First-principles data

[r2SCAN meta-GGA] inverse perovskite Ce3InN: density = 7.33 g/cm³, energy above competing phases = -79 meV/atom, cohesive energy = 4.83 eV/atom, states at Fermi level = 0.85 per eV per atom
[DFT (PBE)] Sc-Ti-Cu compound ScTiCu2 (P4/mmm, No. 123): largest atomic moment = 0.46 μB, magnetisation = 0.00 T, size of the spin polarisation at Fermi level = 0.0 %, lead of parallel spins over the best other order = -6.1 meV per magnetic atom
[r2SCAN meta-GGA] technetium phosphide TcP3 (P2_1/m, No. 11): mass that the first step takes up as O2 = 79.6 %
[r²SCAN+U] bismuth iron aluminum oxide Bi2FeAlO6 (Pc, No. 7): largest atomic moment = 3.89 μB, magnetisation = 0.00 T, lead of parallel spins over the best other order = -165 meV per magnetic atom
[r2SCAN meta-GGA] NiAs-type lanthanum monoiodide: net moment = 0.00 μB per atom
[r2SCAN meta-GGA] Y2InAs (R-3m), no spin: density = 5.58 g/cm³, cohesive energy = 4.50 eV/atom, states at Fermi level = 0.405 per eV per atom
[r2SCAN meta-GGA] Ba-Ni-In compound Ba13Ni2In4 (C2, No. 5): volume = 49.5 Å³ per atom
[HSE06 hybrid DFT] Fr4TlIBr4 (P4mm, No. 99): theoretical least direct gap = 3.48 eV
[r2SCAN meta-GGA] copper molybdenum chloride CuMo2Cl7 (P-1, No. 2): largest atomic moment = 1.96 μB, magnetisation = 0.00 T, lead of parallel spins over the best other order = -35 meV per magnetic atom
[r2SCAN meta-GGA] sodium lead manganese telluride Na4Pb5Mn2Te9 (I4/mmm, No. 139): energy of formation = -0.69 eV per atom
[r2SCAN meta-GGA] Ba2CO4 (Pnma, No. 62): density = 5.88 g/cm³, energy above competing phases = 45 meV/atom, cohesive energy = 5.79 eV/atom
[r²SCAN+rVV10] Li2ZnSiS4 (Pmn21): energy of formation = -1.16 eV per atom
[HSE06 hybrid DFT] antifluorite dirubidium oxide: theoretical band gap = 2.68 eV
[r²SCAN+rVV10] Eu2MgH2O2 (I4/mmm, No. 139): energy of formation = -1.98 eV per atom
[DFT (PBE)] U3N2Po2 (I4/mmm, No. 139): volume = 22.7 Å³ per atom
[r²SCAN+rVV10] silver gold indium selenide Ag3Au2In5Se10 (Cm, No. 8): density = 6.37 g/cm³, energy above competing phases = 52 meV/atom, cohesive energy = 3.30 eV/atom
[r2SCAN meta-GGA] lead copper oxide PbCu2O3 (C2/c, No. 15): net moment = 0.00 μB per atom
[DFT-LDA] Ti-Ta-Tc compound Ti4TaTc4 (I4mm, No. 107): energy of formation = -0.46 eV per atom
[r2SCAN meta-GGA] Na-Li-Sc-Bi compound NaLi2ScBi2 (P-3m1, No. 164): density = 6.10 g/cm³, energy above competing phases = 30 meV/atom, cohesive energy = 2.79 eV/atom, states at Fermi level = 0.09 per eV per atom
[r2SCAN meta-GGA] hafnium nickel gallium silicide Hf3Ni3GaSi2 (P-62m, No. 189): net moment = 0.00 μB per atom
[r2SCAN meta-GGA] Gd-Ag-Sn compound GdAgSn (P6_3mc, No. 186): density = 8.78 g/cm³, energy above competing phases = -79 meV/atom, cohesive energy = 4.02 eV/atom, states at Fermi level = 0.12 per eV per atom
[DFT (PBE)] Au-Be compound AuBe (P2_13, No. 198): density = 13.07 g/cm³, cohesive energy = 3.53 eV/atom, states at Fermi level = 0.29 per eV per atom
[r2SCAN meta-GGA] Ta4CoAs (I422): volume = 15.9 Å³ per atom
[r²SCAN+rVV10] Rb2NaAcCl6 (Fm-3m): volume = 33.2 Å³ per atom